{"formula": "YNbO4(100)", "sg": "P2_1", "case": "15.3 Å film", "xc": "optB86b-vdW", "remark": "doubtful: it includes the strain energy of another functional's geometry", "surface energy per unit area [J m-2]": 1.3}
{"formula": "NaYBi(100)", "sg": "I4/mmm", "case": "9.0 Å film", "xc": "WC", "remark": "doubtful: it includes the strain energy of another functional's geometry", "surface energy per unit area [J m-2]": 0.9}
{"formula": "Cd2HgS2Te(11-20)", "sg": "P3m1", "case": "8.6 Å film", "xc": "Stillinger-Weber (force field)", "surface energy per unit area [J m-2]": 0.7}
{"formula": "TlInBi2(100)", "sg": "Pmma", "case": "4.8 Å film", "xc": "DFT (PBEsol)", "surface energy per unit area [J m-2]": 0.3}